formula	space group	case	method	outer atoms move out from slab middle (Si) [Å]
iron aluminum silicide Fe3Al2Si4	Cmcm	(010) surface, Si-terminated, with 2 Al beneath	r2SCAN	-0.05